A surface O atom (bonded to 2 H and Hf; donating an H bond to Cl; 0.4 Å above the adsorbate-free surface's top heavy atom) beside intact adsorbed NbCl5 on hydroxylated (-111) face of monoclinic-phase HfO2 bearing 2.3 terminal and 2.3 bridging OH groups per square nanometer (coverage 0.76 per nm²) was studied in r²SCAN+rVV10 (remark: a bond of the surface opens), where its d_O-H equals 0.97 Å, its d_O-Hf equals 2.26 Å and its donated H-bond length (H···Cl) equals 2.19 Å.

An O atom (bonded to H and C, and to Ti of the surface; donating an H bond to O) of intact adsorbed acetylacetone (enol) on bare (101) surface of anatase TiO2 (coverage 0.86 per nm²) was studied in r²SCAN+rVV10, where its d_O-H equals 1.01 Å, its d_O-C equals 1.32 Å, its O(adsorbate)-Ti(surface) bond distance equals 2.64 Å, its donated H-bond length (H···O) equals 1.60 Å and its z coordinate relative to the highest non-hydrogen atom of the slab without adsorbate equals 1.5 Å.

Within r²SCAN+rVV10, a surface O atom (bonded to H and Si, and to Ru of the adsorbate; 0.3 Å below the adsorbate-free surface's top heavy atom) beside the adsorbed product of the step O-Ru(C5H5)* + H2O → O-Ru(OH)* + CpH (earlier: RuCp2 binds at O-H and loses Cp as CpH) on α-cristobalite SiO2(101) slab with single (Q3) silanols at a coverage of 4.9 nm⁻² (coverage 0.61 per nm²) (remark: another spin state is lower; the product may have lower forms) is found to have a d_O-H of 0.97 Å, a d_O-Si of 1.67 Å and a d(O–Ru_ads) of 2.15 Å.

A surface O atom (bonded to H and Zn, and to In of the adsorbate; 0.4 Å above the adsorbate-free surface's top heavy atom) beside the adsorbed product of the step O-H* + O-InMe2* → (O)2InMe* + CH4 (earlier: InMe3 binds at O-H and loses Me as CH4) on hydroxylated w-ZnO(0001) with a bridging OH coverage of 5.6 nm⁻² (coverage 0.92 per nm²) was studied in r²SCAN+rVV10 (remark: the slab has an unscreened polarization field; the product may have lower forms), where its d_O-H equals 0.96 Å, its d_O-Zn equals 2.20 Å and its d(O–In_ads) equals 2.18 Å.

An O atom (bonded to H and C; donating an H bond to O) of intact adsorbed hexafluoroacetylacetone (enol) on amorphous Al2O3 surface with F at an areal density of 7.2 atoms/nm² (coverage 0.90 per nm²) was studied in r²SCAN+rVV10 (remark: one small patch, and a learned potential made the glass; the surface is metastable, as it has a lower form), where its d_O-H equals 1.01 Å, its d_O-C equals 1.28 Å, its donated H-bond length (H···O) equals 1.66 Å and its z coordinate relative to the highest non-hydrogen atom of the slab without adsorbate equals -0.1 Å.

Within r²SCAN+rVV10, a surface O atom (bonded to H, and to Si of the adsorbate; accepting an H bond from O; 1.4 Å above the adsorbate-free surface's top heavy atom) beside reacted Si2H6 (split into SiH3 (on Si) and H4OSi (with OH from the slab, with no bond to the surface)) on Si0.5Ge0.5(100) passivated with OH on the Si end and H on the Ge end of every dimer, switching sides from one dimer to the next in the row (coverage 0.82 per nm²) (remark: one random arrangement of the alloy; other products may be lower) is found to have a d_O-H of 0.97 Å, a d(O–Si_ads) of 1.66 Å and a hydrogen-bond distance to the H of the donor O–H group of 1.74 Å.